DFT results

With PBEsol, we obtain for Fe4PtNi (P2/m) a cell volume per atom of 11.9 Å³ per atom. Calculations on AgCu2PSe4 (I-42m) with r²SCAN yield a cell volume per atom of 21.7 Å³ per atom.